Calculated properties

CuAu-type InGaAs₂, interstitial vanadium diffusion, an ordered alloy, path: the lowest for long-range travel within one plane, charge +2
functional: r2SCAN
remark: an unconfirmed saddle; not checked against measurements
lowest principal value of the elastic dipole difference, saddle point minus orientation-averaged ground state (positive = expansive): 4.0 eV
ΔP_2 (ΔP_1 ≤ ΔP_2 ≤ ΔP_3), principal values of the saddle-point elastic dipole minus the orientation-averaged ground-state dipole, positive = expansive: 4.9 eV
ΔP_max, largest principal elastic dipole of the transition state after subtracting the orientation-averaged ground-state dipole (positive for dilatation of the crystal): 6.5 eV